Computed values

At the r2SCAN meta-GGA level, a F-on-Te substitution (F<sub>Te</sub>) in zinc-blende cadmium telluride (net charge -1 e) (remark: such values missed their lab check, which had only other elements) shows a Cd 3d ΔBE (initial state, defective minus perfect crystal, 2-atom average at 2.4 Å from the defect center) of -0.40 eV, a Cd 3d ΔBE (initial state, defective minus perfect crystal, 2-atom average at 2.6 Å from the defect center) of -0.59 eV, a Te 3d ΔBE (initial state, defective minus perfect crystal, 4-atom average at 4.2 Å from the defect center) of -0.24 eV, a Te 3d ΔBE (initial state, defective minus perfect crystal, 2-atom average at 4.3 Å from the defect center) of -0.28 eV, a Te 3d ΔBE (initial state, defective minus perfect crystal, 2-atom average at 4.5 Å from the defect center) of -0.15 eV and a Cd 3d ΔBE (initial state, defective minus perfect crystal, 2-atom average at 4.9 Å from the defect center) of -0.21 eV.